## Cr2Rh3 (I4/mmm, No. 139), Cr_Rh^0 defect (next to 4 Cr and 8 Rh), in the chromium-rich limit, using a cell of 25 atoms
r²SCAN results
remark: doubtful: the cells may be in different spin or electronic states, so their differences needn't come from the stated change
formation enthalpy: 0.10 eV